First-principles data

At the r2SCAN+D3(BJ) level, As2Se3 (R-3m) (+1.2% equibiaxial strain in (0001)) shows a theoretical smallest direct gap of 0.470 eV. As measured, unstrained As2Se3 (phase not stated) has a smallest direct gap of 2.2 eV (single crystal, optical absorption and photoconduction).